Calculated properties

- CH$_{3}$CH(CH$_{3}$)NCCH(ads) → CH$_{3}$C(CH$_{3}$)NCCH(ads) + H(ads) on CoSi(100) with mixed Co/Si termination: r²SCAN+rVV10//rev-vdW-DF2 (remark: not checked against measurements; the slab's lower magnetic state isn't used) reaction energy (each species adsorbed separately) 0.75 eV
- RuO(OH)* + H* → RuO* + H$_{2}$O* on Ru(10-15): optB88-vdW//rev-vdW-DF2 (remark: this method puts whole depositions too far uphill) reaction energy (each species adsorbed separately) 0.38 eV
- OH-terminated amorphous SiO$_{2}$ (4.1 OH nm⁻²), reaction [C4H10O3P]* + Ru(chd)(CO)3 → [C4H10O3P]Ru(chd)(CO)2* + CO (Ru(chd)(CO)3 = tricarbonyl(1,3-cyclohexadiene)ruthenium) at a full inhibitor layer of butylphosphonic acid (bound by BuPO3H2 + OH* → PC4H10O3* + H2O; 3.4 per nm²), less one molecule per cell,, cell footprint 1.45 nm²: optB88-vdW//r²SCAN+rVV10 (remark: not checked against measurements; one patch of a glass that a learned potential made; the slab has a lower form) reaction energy (from the separated reactants to the adsorbed products) 0.15 eV, reaction energy (from the separated reactants to the separated products) 0.43 eV
- AlClI$_{2}$* ⟶ AlI$_{2}$* + Cl* at the Al-terminated (110) facet of γ-phase TiAl: rev-vdW-DF2 (remark: this method puts whole depositions too far uphill) reaction energy (each species adsorbed separately) 0.09 eV
- amorphous Al2O3 with 7.2 OH per nm², reaction [C2H3O2]* + WCl5 → Cl* + [C2H3O2]WCl4* at a full inhibitor layer of acetic acid (bound by AcOH + OH* → C2H3O2* + H2O; 5.4 per nm²), less one molecule per cell,, 1.11 nm² cell: r²SCAN+rVV10 (remark: not checked against measurements; one patch of a glass that a learned potential made; the reference layer relaxed to a lower form; the slab has a lower form) reaction energy (from the separated reactants to the adsorbed products) -0.48 eV
- the reaction CHNH2* → NH2* + CH* on Al/Co-terminated CoAl(110): r²SCAN+rVV10//rev-vdW-DF2 (remark: not checked against measurements; the slab's lower magnetic state isn't used) reaction energy (each species adsorbed separately) -0.67 eV
- reaction Mo((CH3)3CN)2(N(CH3)2)2* + H* → Mo((CH3)3CN)2(N(CH3)2)* + HN(CH3)2* on Si-terminated tetragonal MoSi2(112): RPBE//rev-vdW-DF2 (remark: this method puts whole depositions too far uphill) reaction energy (each species adsorbed separately) -1.35 eV
- the reaction CH2CCHCCH* → CH2CCHC* + CH* on Ni/Si-terminated NiSi(010) (axes b < a < c): r²SCAN+rVV10//rev-vdW-DF2 (remark: not checked against measurements) reaction energy (each species adsorbed separately) 0.12 eV
- OH-terminated amorphous HfO$_{2}$ (6.7 OH nm⁻²), reaction O-H* + MoCl5 → O-MoCl4* + HCl at a full inhibitor layer of 3-hexyne (bound by hexyne + H* → C6H11*; 2.5 per nm²), less one molecule per cell,, cell footprint 1.19 nm²: optB88-vdW//r²SCAN+rVV10 (remark: not checked against measurements; one patch of a glass that a learned potential made) reaction energy (from the separated reactants to the separated products) -1.38 eV
- CH$_{3}$CH$_{2}$CO* + O* → CH$_{3}$CHCO* + OH* on Co(0001): RPBE//rev-vdW-DF2 (remark: not checked against measurements) reaction energy (each species adsorbed separately) 0.54 eV
- CH$_{2}$CH(O)CHC* + O* → CHCH(O)CHC* + OH* on Ir(111): r²SCAN+rVV10//rev-vdW-DF2 (remark: not checked against measurements) reaction energy (each species adsorbed separately) 0.63 eV
- NH$_{2}$/NH-terminated amorphous Si$_{3}$N$_{4}$ (4.3 NH$_{2}$/nm², 4.3 NH/nm²), reaction iPrOH → OiPr* + H* (by O-H scission, opening one of the surface's Si-N bonds; iPrOH = isopropanol), cell footprint 1.16 nm²: r²SCAN+rVV10 (remark: not checked against measurements; its edge-sharing tetrahedra may be unusually reactive; one patch of a glass that a learned potential made; the slab has a lower form) reaction energy (from the separated reactants to the adsorbed products) -1.16 eV
- Si(100)-(2×1):H with one H on each dimer atom, etch step (*Ge)2(*GeH)SiH + H(g) → (*Ge)(*GeH)SiH2 + *Ge• (H• breaking the Si-Ge back bond, from the Si side; Ge in place of three of the site's Si neighbours), simulation cell with a 1.18 nm² cross-section parallel to the surface: rev-vdW-DF2//r²SCAN+rVV10 (remark: not checked against measurements) reaction energy (from the separated reactants to the product) -1.28 eV
- disordered RuO2 layer on Ru(0001), with 3.8 OH per nm² (a model of ruthenium's native oxide), reaction HfCl4 → HfCl3* + Cl* at a full inhibitor layer of aniline (bound by aniline + OH* → C6H6N* + H2O; 3.8 per nm²), 1.57 nm² cell: rev-vdW-DF2//r²SCAN+rVV10 (remark: not checked against measurements; its electronic state is in doubt; one patch of a glass that a learned potential made; other bonds change too) reaction energy (from the separated reactants to the adsorbed products) -0.36 eV
- dissociation of adsorbed CHCHCHCHCC into adsorbed CCHCHCHCC and H on Mo/N-terminated β-Mo$_{2}$N(001): rev-vdW-DF2 (remark: not checked against measurements) reaction energy (each species adsorbed separately) -0.24 eV
- CH$_{3}$OH(ads) → CH$_{3}$O(ads) + H(ads) on Si-terminated Mo$_{5}$Si$_{3}$(110): RPBE//rev-vdW-DF2 (remark: not checked against measurements) reaction energy (each species adsorbed separately) -1.09 eV
- OH-terminated a-WO$_{3}$ (4.1 OH/nm²) as a model for tungsten native oxide, reaction Ru(tmm)(CO)3 → Ru(tmm)(CO)2* + CO (Ru(tmm)(CO)3 = tricarbonyl(trimethylenemethane)ruthenium) at a full inhibitor layer of acetic acid (bound by AcOH + OH* → C2H3O2* + H2O; 3.4 per nm²), less one molecule per cell,, cell footprint 1.46 nm²: r²SCAN+rVV10 (remark: not checked against measurements; one patch of a glass that a learned potential made; the separated products may be too high) reaction energy (from the separated reactants to the separated products) 0.93 eV
- decomposition of adsorbed CHCHCC to adsorbed C$_{2}$H$_{2}$ and adsorbed C2 on the Mo(111) surface: r²SCAN+rVV10//rev-vdW-DF2 (remark: not checked against measurements) reaction energy (each species adsorbed separately) -0.75 eV
- otherwise H-covered Al0.25Ga0.75N(0001), reaction CH3* + H* → CH4(g) (recombinative desorption) at two neighbouring top atoms (Ga-CH3 and Ga-H), H on three top atoms in four, 1.04 nm² cell: HSE06-D3(BJ)//r²SCAN+rVV10 (remark: not checked against measurements; one random arrangement of the alloy) reaction energy (to the separated products) 2.28 eV, reaction energy (to the adsorbed products, before desorption) 2.06 eV, desorption energy of the gaseous product 0.23 eV
- reaction TiBr4* + SiI3* → TiBr3* + SiBrI3* on Si-terminated TiSi(210) (axes b < c < a): r²SCAN+rVV10//rev-vdW-DF2 (remark: this method puts whole depositions too far uphill; an adsorbate has partly split) reaction energy (each species adsorbed separately) 0.30 eV
- SiCl$_{2}$OC(CH$_{3}$)(CHC(CH$_{3}$)(O))* → acac* + SiCl$_{2}$* on the Si-terminated NiSi$_{2}$(111) surface, acac: acetylacetonate: optB88-vdW//rev-vdW-DF2 (remark: not checked against measurements) reaction energy (each species adsorbed separately) 0.93 eV
- cyclo[CH(SiH)CHCHCHCH]* ⟶ (Cp)* + SiH* on NbSi$_{2}$(10-12) with Si termination: r²SCAN+rVV10//rev-vdW-DF2 (remark: not checked against measurements) reaction energy (each species adsorbed separately) -0.25 eV
- the reaction Me-amd* → CH3NC(CH3)NCH2* + H* on Al/Ni-terminated NiAl(110), Me-amd: N,N'-dimethylacetamidinate: optB88-vdW//rev-vdW-DF2 (remark: not checked against measurements) reaction energy (each species adsorbed separately) 0.39 eV
- the reaction SiH2F2* → SiHF2* + H* on Si-terminated C49-TiSi2(021) (axes a < c < b): RPBE//rev-vdW-DF2 (remark: not checked against measurements) reaction energy (each species adsorbed separately) -0.79 eV
- amorphous SiBCN with 8% H (modelled as Si28B24N54C8H10), reaction B-C + H2 → B-H + H-C of one molecule with one B-C bond, at one 1.57 Å bond picked as typical, with the attacked B bonded to 2 N and 1 C, and the leaving C to 2 B and 2 Si at angles of 108°, 113° and 114° to the bond: r²SCAN+rVV10 (remark: this method missed its lab check on reaction energies; the glass is a bond-switching model; this glass's gap and easiest reactions may be those of defects) reaction energy (from the free gas and the empty glass, negative if favourable) 0.03 eV
- reaction SiHI2* → SiHI* + I* on Si-terminated ZrSi2(021) (axes c < a < b): rev-vdW-DF2 (remark: not checked against measurements) reaction energy (each species adsorbed separately) -0.88 eV
- CH$_{3}$CH* + O* → CH$_{2}$CH* + OH* on Ni(111): rev-vdW-DF2 (remark: not checked against measurements) reaction energy (each species adsorbed separately) 0.16 eV
- bare W(110) slab, reaction Mo(NMe2)4 → Mo(NMe2)3* + NMe2* (Mo(NMe2)4 = tetrakis(dimethylamido)molybdenum) at a full inhibitor layer of bis(dimethylamino)dimethylsilane (bound by SiMe2(NMe2)2 → SiC4H12N* + C2H6N*; 1.3 per nm²), cell footprint 1.48 nm²: rev-vdW-DF2//r²SCAN+rVV10 (remark: not checked against measurements; a product has no bond to the surface, and might desorb; the inhibitors move aside, over an unknown barrier) reaction energy (from the separated reactants to the adsorbed products) 0.98 eV
- hydrogenated amorphous silicon carbide (SiC:H) with 42% H (modelled as Si40C44H60), reaction Si-H + H2O → Si-OH + H2 of one molecule with one Si-H bond, at one 1.49 Å bond picked for a low transition state, with the attacked Si bonded to H at 1.49, C at 1.85, C at 1.93 and C at 1.97 Å, and the leaving H to 1 Si: rev-vdW-DF2 on r²SCAN+rVV10 geometries (remark: the same calculation in r2SCAN+rVV10 missed its lab check on reaction energies; the glass is a bond-switching model) reaction energy (from the free gas and the empty glass, with the by-product removed to the gas, negative if favourable) -0.90 eV
- the reaction Al(hfac)(CH3)2* → Al(CH3)2* + hfac* on Rh(111), hfac: hexafluoroacetylacetonate: RPBE//rev-vdW-DF2 (remark: this method puts whole depositions too far uphill; a bond is so stretched that an adsorbate may be little more than its pieces) reaction energy (each species adsorbed separately) 0.64 eV
- (100)-(2×1) Si$_{0.5}$Ge$_{0.5}$ with one H on each dimer atom, etch step (*Ge)(*Si)SiH2 + H(g) → (*Si)SiH3 + *Ge• (H• breaking the Si-Ge back bond, from the Si side; once the site has reacted with 1 H2), site with one Si initially bonded to two H (1.49, 1.49 Å), one Si (2.35 Å) and one Ge (2.39 Å), cell area 1.22 nm²: RPBE//r²SCAN+rVV10 (remark: not checked against measurements; one random arrangement of the alloy) reaction energy (from the separated reactants to the product) -1.10 eV
- elementary step SiH$_{3}$OCH(CH$_{2}$N(CH$_{3}$)$_{2}$)(CH$_{3}$)* → SiH$_{2}$OCH(CH$_{2}$N(CH$_{3}$)$_{2}$)(CH$_{3}$)* + H* on the nickel-terminated (100) surface of δ-Ni$_{2}$Si (lattice parameters b < a < c): RPBE//rev-vdW-DF2 (remark: not checked against measurements) reaction energy (each species adsorbed separately) -0.01 eV